HSE06 hybrid DFT gives a (102)-oriented surface of Al₂CuAgTe₄ in I4̄ (terminated by Te over AgCuAl₂Te₃, from the bulk band edges) an electron affinity of 3.38 eV.